Computed values

ordered Mg$_{0.25}$Zn$_{0.75}$Se in P-43m, interstitial Al atom (Al$_{\mathrm{i}}$), ordered phase of the alloy / r²SCAN (remark: the guest may have taken a host atom's site) / distance from the Al atom to its nearest neighbour, Zn (charge +1) 2.42 Å